Within PBEsol+SOC, Li2ReI6 [P-31m] (remark: not the ground state) is found to have a maximum atom-resolved spin moment of 2.082 μB and a largest single-atom μ_orb (magnitude) of 0.069 μB.

BaRuNi3O8 [R-3m] was studied in r2SCAN meta-GGA, where its maximum atom-resolved spin moment equals 1.935 μB.